Crystal & Symmetry & System & Method & E$_{form}$ [eV] \\
\hline
ordered Hf$_{0.125}$Ti$_{0.875}$N & Cmmm, No. 65 & neutral nitrogen self-interstitial, relative to the pure elements, supercell of 32 atoms & r2SCAN+SOC & 3.74 \\